Formula  Symmetry  System  Method  Remark  Total energy with respect to the C2/m configuration with 100% unlike-atom pairs [meV/atom]
Cs4MgCdSn2  Cm  -  HSE06  doubtful: it includes the strain energy of another functional's geometry  -8.826
monoclinic AgCuRb4P2  No. 12  C2/m site ordering, fraction of unlike pairs = 33%  PBEsol  -  1.128